DFT results

r2SCAN+rVV10 predicts that Cs3Ce2BiTe6 [C2/m] has a Cs 5p orbital occupancy per atom of 6.0, a DOS-weighted average of E − E_VBM over occupied Cs 5p states of -9.20 eV, a Ce 5d orbital occupancy per atom of 1.7, a Ce 4f orbital occupancy per atom of 1.2, a DOS-weighted average of E − E_VBM over occupied Ce 4f states of -0.15 eV and a Bi 6s orbital occupancy per atom of 2.0.
r2SCAN+rVV10 predicts that C8H12Cl6N6O2Sn [No. 2] has a Sn 5s orbital occupancy per atom of 1.0, a DOS-weighted average of E − E_VBM over occupied Sn 5s states of -8.19 eV, a Sn 5p orbital occupancy per atom of 1.1, a DOS-weighted average of E − E_VBM over occupied Sn 5p states of -3.43 eV, a C 2p orbital occupancy per atom of 2.3 and a DOS-weighted average of E − E_VBM over occupied C 2p states of -5.57 eV.